{"formula": "cubic Al", "sg": "Fm-3m", "case": "He at a vacancy trap site, He next to 12 Al", "xc": "PBEsol on rescaled r²SCAN geometries", "remark": "not checked against measurements", "interstitial He–vacancy binding energy without zero-point correction (positive = attractive) [eV]": 2.40, "energy released when the vacancy captures an interstitial He atom (positive if exothermic, with r²SCAN zero-point correction) [eV]": 2.41}
{"formula": "tetragonal N1 Ti2", "sg": "P42/mnm", "case": "V_N–He complex, He next to 4 Ti", "xc": "RPBE on rescaled r²SCAN geometries", "remark": "not checked against measurements", "interstitial He–vacancy binding energy without zero-point correction (positive = attractive) [eV]": 0.35, "energy released when the vacancy captures an interstitial He atom (positive if exothermic, with r²SCAN zero-point correction) [eV]": 0.33}